Calculated properties

- m-hafnia, S-Sn pair (S_O–Sn_Hf), charge +1, spin 1/2, on the O site with 3 Hf at a mean 2.08 Å, about C1 symmetry, nucleus: Hf with 6 O at 2.06 to 2.18 Å and 1 S at 2.48 Å, 2.48 Å from the atom with the most spin: HSE06 hybrid DFT (remark: this charge is never the stable one; the isotropic part lacks core polarization) principal ¹⁷⁷Hf hyperfine value (smallest in size) -9.26 MHz, principal ¹⁷⁷Hf hyperfine value (middle in size) -10.1 MHz, principal ¹⁷⁷Hf hyperfine value (largest in size) -11.6 MHz
- amorphous ternary oxide containing gallium and zinc in a mole ratio of 1 to 1, O atom (bonded to 2 Ga and 1 Zn; 2.73 Å from the defect) at an O vacancy holding one H (charge -1; as H on metal; the missing O was bonded to 2 Ga and 1 Zn; nearest metals Ga at 1.8 Å, Ga at 1.8 Å, Zn at 2.4 Å, Zn at 3.0 Å and Zn at 3.3 Å): LAK on r2SCAN geometries (remark: such values missed their lab check; a learned potential made the glass; metals trap two of the electrons) quadrupole coupling C_Q of ¹⁷O 4.30 MHz
- diamond cubic Si (Fd-3m), Ga on Si's site next to interstitial Ni, charge 0, spin 1/2, about Cs symmetry, nucleus: Si with 1 Ni at 2.33 Å, 3 Si at 2.34 to 2.37 Å and 1 Ga at 2.55 Å, 2.33 Å from the atom with the most spin, mean of 2 alike: r2SCAN on HSE06 geometries (remark: the isotropic part lacks core polarization) isotropic ²⁹Si hyperfine coupling a -9.34 MHz, axial ²⁹Si hyperfine coupling b (A∥ = a + 2b) -10.4 MHz
- β-Si3N4(0001) with 6.0 NH2 and 6.0 NH per nm², band of the Si-N stretch of NH2 bonded to Si (mixed with the motion of the slab's own bonds; the lower in wavenumber of 2 such; one mode per cell) at the reacting site after the step Ru(chd)(CO)3 → Ru(chd)(CO)2* + CO (chd = 1,3-cyclohexadiene), 1.5 nm² cell: DFT (PBEsol) (remark: not checked against measurements; the product may have lower forms) infrared intensity (per cell, field normal to the surface) 22 km/mol